DFT results

DFT (PBEsol) predicts that a neutral Sn vacancy (VSn) (next to 6 S) in a sheet of Sn₂PtS₅Se (supercell of 27 atoms) (remark: doubtful) has an electron affinity χ of 4.6 eV.
MS1 gives a (001) slab of orthorhombic indium dibromide (InBr₂) (Pnna, no. 52) (10.3 Å thick film) an electron affinity χ of 3.6 eV.
sX-LDA predicts that a (100)-oriented film of InAl₂P₂As (roughly 8 angstroms thick, using the ordered phase's crystallographic axes, outermost arsenic atoms replaced by antimony) has an electron affinity χ of 4.3 eV.
mBEEF gives a 2D form of trigonal InSnSe₃ (P3̄1m, no. 162) (2-layer stack) an electron affinity χ of 5.0 eV.
DFT (PBEsol) predicts that a (100) slab of orthorhombic AlB₂PAs₂ (Imm2, no. 44) (3.5 Å thick film) has an electron affinity χ of 4.1 eV.
DFT (PBEsol) gives the (11-20) surface of RbCrSe2 (P-3m1) (7.6 Å film) an electron affinity χ of 3.0 eV.
hybrid DFT (HSE06) gives a (010) slab of monoclinic InSeO₃F (P2₁/m, no. 11) (10.2 Å thick film) an electron affinity χ of 3.7 eV.
rVV10 predicts that a sheet of PbZnTe2 (P3m1) (2 layers) has an electron affinity χ of 4.7 eV.
r2SCAN+D4 gives the (11-20) surface of CaMg5As4 (P-3m1) (8.6 Å film) an electron affinity χ of 3.1 eV.
hybrid DFT (HSE06) predicts that a (100) slab of triclinic magnesium titanate (MgTiO₃) (P1̄, no. 2) (10.0 Å thick film) has an electron affinity χ of 1.3 eV.
HSE06+D3(BJ) gives a 2D form of monoclinic titanium disulfide (TiS₂) (C2/m, no. 12) (3-layer stack) (remark: doubtful: this k-mesh is coarse for a metal) an electron affinity χ of 5.6 eV.
DFT (r2SCAN) predicts that a 2D form of monoclinic Pt₃TeS₂Se₃ (Cm, no. 8) (3-layer stack) (remark: doubtful) has an electron affinity χ of 4.3 eV.
DFT (PBEsol) gives a (101̄0) slab of rhombohedral ordered Hg₀.₅Zn₀.₅O (R3̄m, no. 166) (5.5 Å thick film) an electron affinity χ of 5.1 eV.
DFT (r2SCAN) predicts that a (112̄0) slab of rhombohedral CsYbS₂ (R3̄m, no. 166) (4.0 Å thick film) (remark: 4f levels left out) has an electron affinity χ of 1.8 eV.
DFT (PBEsol) gives a (010) slab of alpha-PbO2-type magnesium fluoride (8.3 Å thick film) an electron affinity χ of 2.2 eV.
DFT (LDA) gives a (010) slab of monoclinic K₂HgTe₂ (C2/m, no. 12) (7.0 Å thick film) an electron affinity χ of 3.3 eV.
HISS predicts that a (101̄1) slab of trigonal Na₂ThAs₂ (P3̄m1, no. 164) (10.3 Å thick film) has an electron affinity χ of 4.3 eV.
r2SCAN+rVV10 gives a 2D form of monoclinic Hf₂SnSe₅Te (Cm, no. 8) (2-layer stack) (remark: doubtful: the smearing may have much effect on the result) an electron affinity χ of 5.6 eV.
DFT (r2SCAN) predicts that a (11-20) film of FrLuS2 (about 8 Å thick (on the ordered crystal's own axes), with K for the outermost Fr) has an electron affinity χ of 1.9 eV.
DFT (LDA) predicts that the (001) surface of CoPTe (P213) (11.5 Å film) has an electron affinity χ of 4.9 eV.
DFT (r2SCAN) gives a (112̄0) slab of hexagonal sodium diselenide (NaSe) (P6₃/mmc, no. 194) (11.6 Å thick film) an electron affinity χ of 3.5 eV.
PBEsol+D3(BJ) gives a 2D form of triclinic CuAsO₂ (P1̄, no. 2) (3-layer stack) an electron affinity χ of 3.2 eV.
r2SCAN+rVV10 gives a (100) slab of tetragonal Ag₂GaBS₄ (I4̄, no. 82) (13.7 Å thick film) an electron affinity χ of 4.4 eV.
PBEsol+D3(BJ) gives a (100) slab of tetragonal Li₂SrSnSe₄ (I4̄2m, no. 121) (7.0 Å thick film) an electron affinity χ of 3.8 eV.
N12 gives a (112̄0) slab of trigonal Sr₂Ag₂PBi (P3m1, no. 156) (9.3 Å thick film) an electron affinity χ of 2.8 eV.
DFT (r2SCAN) predicts that the (001) surface of orthorhombic CaTiO3 (Pnma) (10.7 Å film) has an electron affinity χ of 3.3 eV.
HSE06+D3(BJ) gives a sheet of HfPtSe2Te2 (Cm) (3 layers) (remark: doubtful) an electron affinity χ of 4.9 eV.
MS0 predicts that a neutral Zr-on-Hf antisite (5-fold site) in a sheet of Hf4ZrS8Te2 (30-atom cell) has an electron affinity χ of 5.0 eV.
rev-vdW-DF2 gives a (100) slab of orthorhombic In₂GaAs₃ (Cmc2₁, no. 36) (8.2 Å thick film) an electron affinity χ of 3.9 eV.
rVV10 predicts that a 2D form of monoclinic PtS₂Cl₂ (C2/m, no. 12) (3-layer stack) has an electron affinity χ of 6.3 eV.
DFT (LDA) gives a (100) slab of orthorhombic ordered AgTe₀.₅S₀.₅ (Cmc2₁, no. 36) (8.9 Å thick film) an electron affinity χ of 4.2 eV.
N12-SX gives a (010) slab of orthorhombic Sr₂HfTe₄ (Pbam, no. 55) (19.7 Å thick film) an electron affinity χ of 3.2 eV.